Calculated properties

We ran r²SCAN on the (010) surface of Li2BaSi [Pmmn] (ending in Li over BaSi) and found that its Δz of surface Li (positive away from the slab center) is -0.08 Å.
We ran r²SCAN with HSE06 band edges on the point defect V_Mg in Mg2CdZnO4 [I-42m] (under the most favorable growth conditions for the defect) and found that its formation energy at the VBM for charge state +4 is 4.15 eV, its formation energy at the VBM for charge state +2 is 3.47 eV, its formation energy at the VBM for charge state 0 is 5.00 eV, its formation energy at the VBM for charge state -1 is 5.39 eV and its formation energy at the VBM for charge state -2 is 7.43 eV.
We ran r²SCAN with HSE06 band edges on Ga on Sr's site in SrGaTaO5 [C2/c] (in the growth that favours it most) and found that its formation energy ΔE_f with the Fermi level at the center of the bandgap is 1.50 eV.
We ran r²SCAN on the antiperovskite Sc3SnC(111) surface (top layer C, then Sc3Sn) and found that its workfunction is 4.4 eV.